We ran DFT-r2SCAN on the point defect B(N) in boron nitride [#216] (net spin 0 μB at charge +4 and 1 μB at charge +3) (remark: one charge is never the lowest (negative U); an unsure charge correction; such barriers missed their lab check, and real ones can be far lower) and found that its Marcus activation energy for electron capture by the defect in charge state +4 is 1.73 eV, its classical h⁺ capture barrier (CCD curve crossing, q_initial = +3) is 0.46 eV and its Marcus activation energy for hole capture by the defect in charge state +3 is 0.37 eV. We ran RPBE//rev-vdW-DF2 on the elementary step SiHCl3* → SiCl3* + H* on the Si termination of Mo3Si(110) at 8.9 nm⁻² C precoverage (1.35 nm² cell) (remark: the surface itself rearranges; may include a further rebuilding of the surface; it binds differently on the clean surface; the clean surface's value is doubtful) and found that its E_TS(covered) − E_TS(clean), both relative to the gas phase is 0.68 eV. We ran PBEsol on HSE06 geometries on F on C's site next to Ge on Si's site in 4H-SiC [P63mc] (4H polytype, charge 0, spin 1/2, on the hexagonal site of Si and the quasi-cubic site of C, about C1 symmetry, nucleus: Si with 3 C at 1.83 to 1.85 Å and 1 Si at 2.65 Å, with the most spin) and found that its ∫(ρ↑ − ρ↓) dV over the atom's Voronoi cell is 0.305 electrons. When sodium diffusion by exchange with a vacancy in tantalum nitride [#187] (on Ta's site, paired with a vacancy of Ta) is calculated with DFT-r2SCAN (remark: not checked against measurements; a structure wasn't relaxed in its final electronic state), the vacancy–solute binding energy, positive for attraction is 0.81 eV. When an O atom (bonded to 1 In, 1 Ga and 1 Zn; 3.57 Å from the defect) at an O vacancy holding one H (charge +1; as H on metal; the missing O was bonded to 1 In, 2 Ga and 1 Zn; nearest metals Ga at 1.8 Å, Zn at 2.2 Å, In at 2.4 Å, Ga at 3.1 Å and Zn at 3.5 Å) in a-In–Ga–Zn–O with cation ratio In:Ga:Zn = 2:3:1 is calculated with DFT-r2SCAN (remark: such values missed their lab check; a learned potential made the glass; includes a lasting rearrangement of the glass), the NQCC C_Q for ¹⁷O is 3.99 MHz and the asymmetry parameter of the nuclear quadrupole interaction is 0.84. When perovskite PbTiO3 with 4 Zr for Ti in 8 formula units (one quasi-random cell, stress-free, space group Cc, pseudocubic axes a ≤ b ≤ c) is calculated with DFT-PBEsol (remark: not checked against measurements; the cell is polar, so this may be a frozen ferroelectric's response; includes local shifts around the defects), the ionic dipole moment per unit volume from formal charges is 45.7 μC cm⁻². When the etch step (*N)2(*NH)SiF + HF(g) + H2O(g) → (*N)2SiF2···*NH2 + H2O(g) (HF adding across the Si-N back bond (to *NH), with H2O as the proton's relay) on amorphous Si3N4 with surface concentrations [F] = 4.3 nm⁻² and [NH] = 4.3 nm⁻² (at the Si that starts bonded to F at 1.59, N at 1.69, N at 1.80 and N at 1.84 Å, 1.16 nm² cell) is calculated with rev-vdW-DF2//r2SCAN+rVV10 (remark: not checked against measurements; its edge-sharing tetrahedra may be unusually reactive; one patch of a glass that a learned potential made; one site of one small amorphous model; other bonds change too; the surface is metastable, as it has a lower form), the energy of reaction for infinitely separated reactants and products is -2.67 eV. When the reaction O-Fe(C5H5)* + H2 → O-FeH* + CpH (co-reactant's ligand exchange; following O-H* + FeCp2 → O-Fe(C5H5)* + CpH; the grafted Fe is bonded to one O and one OH of the surface) on α-cristobalite SiO2(101) terminated by 4.9 non-geminal single silanol groups per nm² (1.63 nm² cell) is calculated with ωB97M-V//r2SCAN+rVV10 (remark: not checked against measurements), the pre-reaction adsorption energy, negative when bound is -0.05 eV, the E_rxn (separated products vs. separated reactants) is 1.14 eV, the ΔE_rxn from the separated reactants to the adsorbed products, prior to desorption is 0.50 eV and the product desorption energy is 0.64 eV.